DFT results

PBEsol run on Rh2BiAs (Pmn21) finished: ΔH_f = -0.3 eV per atom
HSE06 run on BiB3O6 (R3) finished: ΔH_f = -2.2 eV per atom
r2SCAN run on CsCl·3H2O (P-6) finished: average volume per atom = 18 Å³/atom
r2SCAN+D4 run on 3R β-CuSCN (R3m) finished: volumetric mass density = 3.03 g/cm3, energy relative to competing phases = 293 meV atom⁻¹ [measured: CuSCN (orthorhombic, Pbca): density 2.98 g/cm³]